compound & system & functional & remark & result \\
\hline
diamond(001)-2x1, H-covered except at the site & reaction NH2* → NH* + H* (decomposition of an adsorbed fragment; the group's H moves to a surface C atom that is bonded to its site) at the two atoms of one dimer (C-NH2 and bare C), 1.01 nm² supercell & r²SCAN+rVV10 & - & Bader net atomic charge on the reacting C atom, transition state -0.14 e; Bader net atomic charge on the reacting N atom, transition state -0.87 e; Bader net atomic charge on the reacting H atom, transition state 0.23 e \\
α-cristobalite SiO2(101) with 4.9 single silanols per nm² & etch step (*O)3Si(CH3) + Cl(g) → (*O)3Si(CH2•) + HCl(g) (Cl• taking H), 1.63 nm² cell & r²SCAN+rVV10 & charges from the smooth valence density & partial charge (Bader) on the reacting carbon at the transition state -0.81 e; partial charge (Bader) on the reacting hydrogen at the transition state 0.27 e; partial charge (Bader) on the reacting chlorine at the transition state -0.36 e \\
uncovered Co(0001) surface & reaction NMe2* → MeN=CH2* + H* (ligand's decomposition on a metal; following HNMe2 → NMe2* + H), 0.84 nm² supercell & r²SCAN+rVV10 & - & Bader net atomic charge on the reacting C atom, transition state 0.32 e; Bader net atomic charge on the reacting N atom, transition state -1.16 e; Bader net atomic charge on the reacting H atom, transition state -0.12 e \\